First-principles data

[DFT (PBEsol)] SrMgCdAs₂O₈ [No. 146] (remark: doubtful: the cell and its end members may not have kept one structure): mixing energy relative to SrMg₂As₂O₈ and SrCd₂As₂O₈ in the R3̄ structure = 16.79 meV atom⁻¹